First-principles data

Crystal & Symmetry & System & Functional & Remark & Result \\
\hline
Pd3Ni3Mn2N2 & P4mm & - & PBE & - & density of states within about 0.2 eV of the Fermi level 0.659 states/eV per atom; spin polarisation near the Fermi level -44.26 %; largest spin moment on one atom 4.173 μB \\
orthorhombic PtNiGe$_2$ & Pmc2$_1$ & [010] axis strained uniaxially by -2.4% & PBE+SOC & - & density of states within about 0.2 eV of the Fermi level 0.265 states/eV per atom \\
monoclinic AuCu$_3$Sn$_4$ & P2/m & +1.6% (001) biaxial strain & PBEsol+D3 & - & density of states within about 0.2 eV of the Fermi level 0.354 states/eV per atom \\
epsilon-ZrH$_2$ & I4/mmm & - & r²SCAN & - & density of states within about 0.2 eV of the Fermi level 0.196 states/eV per atom; mean Fermi velocity 4.661 10⁵ m/s; shear modulus (Hill average) 27.25 GPa; Young's modulus (Hill average) 76.75 GPa; elastic constant C11 232.2 GPa; elastic constant C12 97.04 GPa \\
trigonal RhCo$_2$Al$_3$ & P$\bar{3}$m1 & - & WC & - & density of states within about 0.2 eV of the Fermi level 0.399 states/eV per atom \\
tetragonal CoPt$_4$Ni$_3$ & P4mm & - & PBEsol & - & density of states within about 0.2 eV of the Fermi level 1.308 states/eV per atom; spin polarisation near the Fermi level -55.79 %; largest spin moment on one atom 1.957 μB \\
cubic Au$_2$PdSn & Fm$\bar{3}$m & constrained to the Au$_2$NiSn lattice & rSCAN & - & density of states within about 0.2 eV of the Fermi level 0.361 states/eV per atom; mean Fermi velocity 9.604 10⁵ m/s \\
ReC2 & P63/mmc & on the lattice of ReB2 & LDA & - & density of states within about 0.2 eV of the Fermi level 0.573 states/eV per atom \\
tetragonal ordered In$_{0.5}$Ga$_{0.5}$N & P4/mmm & at 5 GPa & TPSS & doubtful & density of states within about 0.2 eV of the Fermi level 0.087 states/eV per atom \\
tetragonal SnPbGe$_2$ & P$\bar{4}$m2 & - & PBEsol & - & density of states within about 0.2 eV of the Fermi level 0.113 states/eV per atom; shear modulus (Hill average) 23.89 GPa; Young's modulus (Hill average) 61.21 GPa; elastic constant C11 82.53 GPa; elastic constant C12 21.87 GPa; elastic constant C13 35.60 GPa \\
B2 NiAl & Pm-3m & - & PBE & - & density of states within about 0.2 eV of the Fermi level 0.402 states/eV per atom; mean Fermi velocity 7.477 10⁵ m/s \\
BiSbS3 & Immm & - & PBEsol & - & density of states within about 0.2 eV of the Fermi level 0.331 states/eV per atom \\